| formula | symmetry | system | method | remark | result |
|---|---|---|---|---|---|
| tetragonal HfO₂ | - | C_Hf | r2SCAN | this charge state isn't settled | d_min(C–O), q = +4 1.27 angstrom; C dopant offset from the lattice site at q = +4 1.31 angstrom; d_min(C–O), q = +3 1.27 angstrom; C dopant offset from the lattice site at q = +3 1.33 angstrom; d_min(C–O), q = 0 1.27 angstrom; C dopant offset from the lattice site at q = 0 1.33 angstrom |
| a-Si₃N₄ with 4.3 NH₂/nm² and 4.3 NH/nm² | - | reaction [C5H7O2]* + Ru(cymene)(chd) → [C5H7O2]Ru(cymene)* + chd (Ru(cymene)(chd) = (1,3-cyclohexadiene)(p-cymene)ruthenium) at a full inhibitor layer of acetylacetone (enol) (bound by Hacac + NH2* → C5H7O2* + NH3; 3.4 per nm²), less one molecule per cell,, 1.16 nm² supercell, gas pressure 10 Pa | transition-state theory on optB88-vdW//r²SCAN+rVV10 | not checked against measurements; crowded by its periodic images; from a constrained structure, not a true saddle; its edge-sharing tetrahedra may be unusually reactive; one patch of a glass that a learned potential made; the products lie above the transition state; the slab has a lower form; with estimated vibrations | Arrhenius activation energy of the reaction from the adsorbed state at 250 °C 2.48 eV; common logarithm of the forward reaction rate coefficient (per second, from the adsorbed state) at 250 °C -9.7 |
| intermediate in the aqueous cleavage of the Si-Cl bond of Si(OH)3-Cl by water | - | 3 further explicit waters, in pure water, associative path; at this point: adduct | B3LYP-D4/C-PCM | - | interatomic distance r(Si-Cl) for the bond to the departing group 2.428 angstrom |
| H-covered Si(100) at 10.2 H atoms/nm², starting from the clean p(2×2) buckled-dimer surface | - | reaction H(g) → H(surface), A = 1.18 nm² per surface cell | RPBE//r²SCAN+rVV10 | r2SCAN+rVV10 missed its lab check on metals; a rebuilt layer, which a real surface needn't reach | average reaction energy from zero to this coverage -2.86 eV |
| added fluorine atom in amorphous Ta₄N₅ | - | for 50% equilibrium filling of the most stable site under ideal F₂ gas, averaged over the simulated samples | RPBE on rescaled r²SCAN geometries | not checked against measurements; a most stable site has a host atom moved to another place, and a lower one may have been missed; a learned potential made the glass | decimal logarithm of the gas-phase pressure in bar at 25 °C -114.0; decimal logarithm of the gas-phase pressure in bar at 100 °C -89.4; decimal logarithm of the gas-phase pressure in bar at 400 °C -45.8 |
| bixbyite In2O3 | Ia-3 | Ti on In's site next to a vacancy of In, charge -1, spin 1/2, on the In site with 6 O at a mean 2.18 Å and the In site with 6 O at a mean 2.19 Å, about C1 symmetry, nucleus: In with 6 O at 2.10 to 2.27 Å, 2.27 Å from the atom with the most spin | PBEsol on HSE06 geometries | this charge is never the stable one | NQCC of ¹¹⁵In -97.3 MHz; Voronoi atomic spin population ρ -0.006 electrons |
| gas-phase reaction PCl3 + HF → PFCl2 + HCl | - | - | ωB97M(2)//PBE0-D3(BJ) | not checked against measurements; the barrier from the reactants' complex may be much higher | ΔH^‡ at 298 K for one step, referenced to isolated reactants 147.7 kJ/mol |
| aqueous [Co(C3H4N2)(OH)(H2O)4]⁺ | - | octahedral, quartet, ligand bound by 1 ring N, protonated at ring N; ligand, in any protonation state: imidazole | ωB97M-V/SMD//B3LYP-D4 with no outer waters | - | highest occupied MO energy -9.255 eV; lowest unoccupied molecular orbital (LUMO) energy (state may be diffuse) 0.551 eV; solvation energy ΔE_solv in implicit solvent -321.9 kJ/mol; dipole moment μ about the centre of mass 8.82 D |